Computed values

With DFT-r2SCAN, we obtain for Ba2LaTaO6 in P21/c (+2.25% shear strain between [001] and [010]) a mean distance to the closest neighbouring atom of 2.181 angstrom, a smallest first-neighbour distance of tantalum of 2.000 angstrom and a longest Ta bond length in the first coordination shell of 2.013 angstrom.

With DFT-r2SCAN, we obtain for SnSi5C6 in R3 ([0001] axis strained by -3%, remaining dimensions unchanged) a mean distance to the closest neighbouring atom of 1.882 angstrom, a smallest first-neighbour distance of silicon of 1.847 angstrom and a longest Si bond length in the first coordination shell of 1.948 angstrom.

Calculations on Ti2Nb2IrCu in P4/mmm (with the lattice vectors of Zr2Ti2IrCu) with DFT-r2SCAN yield a mean distance to the closest neighbouring atom of 2.779 angstrom and a Nb-site bond length averaged over the 12 nearest neighbours of 2.959 angstrom.

With DFT-r2SCAN, we obtain for RuRh2Al3 in P-3m1 (with the lattice vectors of RuNi2Al3) a mean distance to the closest neighbouring atom of 2.511 angstrom and a Rh-site bond length averaged over the 8 nearest neighbours of 2.520 angstrom.

Calculations on ordered Sr0.75Ca0.25O3 in C2 ([010], [001] shear strain component = +3.6%) with DFT-r2SCAN yield a mean distance to the closest neighbouring atom of 1.713 angstrom, a smallest first-neighbour distance of calcium of 2.359 angstrom and a longest Ca bond length in the first coordination shell of 2.424 angstrom.

Calculations on In2Al3P4Sb in Imm2 (on the lattice of In2Al3As4Sb) with DFT-r2SCAN yield a mean distance to the closest neighbouring atom of 2.490 angstrom and a P-site bond length averaged over the 4 nearest neighbours of 2.545 angstrom.

With DFT-r2SCAN, we obtain for Cu2Al3 in P-3m1 ([1-100] axis strained by +2.4%, remaining dimensions unchanged) a mean distance to the closest neighbouring atom of 2.462 angstrom, a smallest first-neighbour distance of aluminum of 2.448 angstrom and a longest Al bond length in the first coordination shell of 3.005 angstrom.

With DFT-r2SCAN, we obtain for MgV2O5 in Cmcm (+2.25% shear strain between [001] and [100]) a mean distance to the closest neighbouring atom of 1.803 angstrom, a smallest first-neighbour distance of vanadium of 1.633 angstrom and a longest V bond length in the first coordination shell of 1.633 angstrom.

Calculations on Co4CuAl3 in R-3m (with the lattice vectors of Rh4CuAl3) with DFT-r2SCAN yield a mean distance to the closest neighbouring atom of 2.549 angstrom and a mean first-shell distance ⟨R⟩ for the Co site of 2.674 angstrom.

Calculations on Pd3Sn in Fm-3m (with the lattice vectors of Li3Sn) with DFT-PBEsol yield a mean distance to the closest neighbouring atom of 2.816 angstrom and a Pd-site bond length averaged over the 8 nearest neighbours of 2.816 angstrom.

Calculations on Hf3TiTa4Si4 in Amm2 ([010] axis strained by -3%, remaining dimensions unchanged) with DFT-r2SCAN yield a mean distance to the closest neighbouring atom of 2.657 angstrom, a smallest first-neighbour distance of hafnium of 2.676 angstrom and a longest Hf bond length in the first coordination shell of 2.768 angstrom.

Calculations on RhTeCl in C2/m ([001], [010] shear strain component = +3.6%) with HSE06+D3 yield a mean distance to the closest neighbouring atom of 2.515 angstrom, a smallest first-neighbour distance of chlorine of 2.501 angstrom and a longest Cl bond length in the first coordination shell of 2.542 angstrom.